First-principles data

Crystal; Symmetry; Method; Magnetic moment per atom [μ_B/atom]
CuMg2InTe4; I-42m, tetragonal; r2SCAN+rVV10; 0.0